First-principles data

one Zn atom filling a single Si vacancy 5.0 Å beneath the Ni/Si-terminated (010) facet of NiSi (b < a < c setting) was studied in BEEF-vdW on rescaled rev-vdW-DF2 geometries (remark: the same calculation in rev-vdW-DF2 missed its lab check on pure metals), where its formation energy of substitutional Zn on the Si site (referenced to the elemental solids) equals 0.67 eV.